Task: estimate the PBEsol ΔSCF on r2SCAN+rVV10 geometries result for an O atom (in CH3O3S; bonded to S; one of 2 alike) of the adsorbed product of the step OH* + MeSO3H → O3SMe* + H2O on amorphous SiO2 with 4.1 OH groups/nm² (coverage 0.69 × 10¹⁴ cm⁻²) (remark: its lab check passed, but had no case like this; one small patch, and a learned potential made the glass; the surface is metastable, as it has a lower form; the product may have lower forms).
Answer: EB(O 1s) (adsorbate-free surface E_vac = 0, calibrated to one experimental line) 538.21 eV and O 1s binding energy shift relative to the substrate peak 0.05 eV

Q: What does PBEsol ΔSCF on r2SCAN+rVV10 geometries give for a surface O atom (bonded to H and Hf, and to C of the adsorbate; 0.3 Å above the adsorbate-free surface's top heavy atom) beside intact adsorbed acetone on hydroxylated monoclinic HfO2(-111), with 2.3 terminal OH and 2.3 bridging OH per nm² (coverage 0.76 per nm²) (remark: its lab check passed, but had no case like this; a bond of the surface opens)?
A: The EB(O 1s) (adsorbate-free surface E_vac = 0, calibrated to one experimental line) is 538.11 eV and the O 1s binding energy shift relative to the substrate peak is 2.76 eV.

Task: estimate the PBEsol ΔSCF on r2SCAN+rVV10 geometries result for an O atom (in CHO2; bonded to C; accepting an H bond from O) of reacted HCOOH (split into CHO2 (on Al) and H (on O)) on amorphous Al2O3 with 7.2 OH groups/nm² (coverage 0.90 × 10¹⁴ cm⁻²) (remark: one small patch, and a learned potential made the glass; the surface is metastable, as it has a lower form; other products may be lower).
Answer: EB(O 1s) (adsorbate-free surface E_vac = 0, calibrated to one experimental line) 537.61 eV and O 1s binding energy shift relative to the substrate peak 1.57 eV